Compound; Symmetry; System; Functional; net magnetic moment of the simulation cell (spin only) [μ_B]; Maximum spin magnetic moment on a single atom [μ_B]
cesium potassium molybdenum fluoride Cs₂KMoF₆; Fm3̄m; neutral Cs self-interstitial (Csᵢ), 30 atoms per supercell; r2SCAN+rVV10; 8; 1.940